Compound	Symmetry	Case	Theory	Remark	Result
ordered TiS0.5Se1.5	Pm	-	DFT-LDA	doubtful: it includes the strain energy of another functional's geometry	formation energy from the elements -1.2 eV/atom
Ga4In2AuAgLa2	C2	+1.6% biaxial strain in (001), no Poisson relaxation	HSEsol+SOC	-	D(E) averaged from about 0.2 eV below to about 0.2 eV above E_F 0.246 states/eV per atom
Cu2HgSiSTe2Se	Cm	+3.6% shear strain between [001] and [010]	r2SCAN+D4	-	E(ε) − E(0) 2.628 meV per atom; shear stress σ_s 0.970 GPa
SnInCu	P4/nmm	-	r2SCAN+D3(BJ)-ATM	doubtful	energy difference ΔE with respect to the F-43m phase 8.85 meV per atom
CaHfNi2	P4/mmm	-	DFT-LDA	-	D(E) averaged from about 0.2 eV below to about 0.2 eV above E_F 0.640 states/eV per atom; avg. Fermi velocity v_F 4.014 10⁵ m/s
Fe4LaSr3C4	I4mm	constrained to the Ca3LaFe4C4 lattice	DFT (PBEsol)	-	theoretical band-gap energy 0.0 eV
Sc4SbTe4	C2/m	-2% [001] uniaxial strain	DFT (r2SCAN)	-	wavenumber of the lowest-lying optical phonon at the Brillouin zone centre (negative if imaginary) 65.42 cm⁻¹
GaAl3N4	C2/m	-	DFT (r2SCAN)	without LO-TO splitting	top zone-centre optical mode 751 cm⁻¹
Ge2MoSiO6	R3	-	DFT-LDA	-	D(E) averaged from about 0.4 eV below to about 0.4 eV above E_F 0.347 states/eV per atom; DOS spin polarization near E_F 82.38 %; largest on-site spin moment 1.520 μB
Al2Ni3Ca	P6/mmm	-	LAK	-	mean atomic volume 15 Å^3/atom
ordered W0.25Mo0.75C	Pmm2	-	WC	-	D(E) averaged from about 0.2 eV below to about 0.2 eV above E_F 0.204 states/eV per atom
Zn2HgSTe2	I-4m2	-	hybrid DFT (HSE06)	-	maximum zone-centre vibrational frequency of the computational cell 251.2 cm⁻¹
ScBN2	P2/m	-	DFT (r2SCAN)	-	mass density 3.397 g/cc; mean nearest-neighbour (NN) spacing 1.770 Å; unit cell dimension a 6.837 Å; lattice parameter b 2.699 Å; unit-cell parameter c 7.052 Å; conventional unit-cell parameter β 109.2 deg
Al2In3SbAs4	R3m	-	DFT-LDA	-	formation energy from the elements -0.2 eV/atom
Au4Rb4Se2TeS	Imm2	at a pressure of 2 GPa	DFT (PBEsol)	-	mean atomic volume 29 Å^3/atom
strontium hexafluorogermanate (SrGeF6)	Fm-3m	(111) in-plane biaxial strain of +1.2%	hybrid DFT (HSE06)	-	mean atomic volume 19 Å^3/atom
Hg3CdTeSSe2	Amm2	-	r2SCAN+rVV10+SOC	doubtful: it includes the strain energy of another functional's geometry	formation energy from the elements -0.3 eV/atom
Mo2TiCN2	I4mm	-	DFT (r2SCAN)	-	theoretical band-gap energy 0.0 eV
YBa	P63/mmc	-	WC	-	D(E) averaged from about 0.2 eV below to about 0.2 eV above E_F 1.501 states/eV per atom
PtCo2Nb	Fm-3m	-	SevenNet-0 (machine-learned potential)	without LO-TO splitting	top zone-centre optical mode 142 cm⁻¹
Au2Pd8FeCr	Fmmm	-	DFT (r2SCAN)	not the ground state	mean Cr–neighbor distance (12 nearest neighbors) 2.741 Å
Sn2AsS	R-3m	-	DFT (r2SCAN)	-	mean atomic volume 24 Å^3/atom
Al4Cu2CoIr	Cmm2	-	DFT (PBEsol)	-	formation energy from the elements -0.5 eV/atom
1T-SiTe2	P-3m1	+2% uniaxial strain along [11-20]	rVV10	without LO-TO splitting	top zone-centre optical mode 268 cm⁻¹
SnTiScN	P63mc	-	hybrid DFT (HSE06)	-	D(E) averaged from about 0.2 eV below to about 0.2 eV above E_F 0.378 states/eV per atom
PtSnTiSe6	P312	at a pressure of 3 GPa	rVV10	-	wavenumber of the lowest-lying optical phonon at the Brillouin zone centre (negative if imaginary) -52.76 cm⁻¹
Ga2MoVSc2	P-4m2	-	DFT (PBEsol)	-	mean atomic volume 17 Å^3/atom
NbAlPb2O6	Fm-3m	-	LAK	-	formation energy from the elements -2.4 eV/atom
NiCoCa2N2	Pmmm	-	hybrid DFT (HSE06)	-	mean atomic volume 15 Å^3/atom
ordered ZnS0.5Se0.5	P-4m2	(001) in-plane biaxial strain of +2.4%	DFT (PBEsol)	-	mean atomic volume 21 Å^3/atom
GaRh2Co4Mo	P4/mmm	-	PBEsol+SOC	doubtful: it includes the strain energy of another functional's geometry	energy of mixing ΔE_mix (reference states: MoRh6Ga and MoCo6Ga, both in space group P4/mmm) 28.26 meV per atom
ScGdO2	R-3m	-	r2SCAN50	-	largest on-site spin moment 6.856 μB